Calculated properties

BaHfPt (space group P4/nmm, tetragonal) by r²SCAN => Ba 5p electron count per atom (filled states) 6.0, occupied Ba 5p band center relative to the Fermi level -14.07 eV, Hf 5d electron count per atom (filled states) 3.2, occupied Hf 5d band center relative to the Fermi level -2.35 eV, Pt 5d electron count per atom (filled states) 8.9, occupied Pt 5d band center relative to the Fermi level -3.95 eV
HfInPt4Zn2 (space group P4/mmm, tetragonal) by r²SCAN => In 5s electron count per atom (filled states) 1.2, occupied In 5s band center relative to the Fermi level -7.32 eV, In 5p electron count per atom (filled states) 2.6, occupied In 5p band center relative to the Fermi level -4.65 eV
LiAuF4 (space group C2/c) by r²SCAN => Au 5d electron count per atom (filled states) 8.6, mean energy of the filled gold 5d states measured from the valence band edge -2.68 eV, F 2p electron count per atom (filled states) 5.6, mean energy of the filled fluorine 2p states measured from the valence band edge -2.87 eV
Cl2CsF2Sc (space group P4/mmm, tetragonal) by r2SCAN+rVV10 => F 2p electron count per atom (filled states) 5.6, mean energy of the filled fluorine 2p states measured from the valence band edge -3.28 eV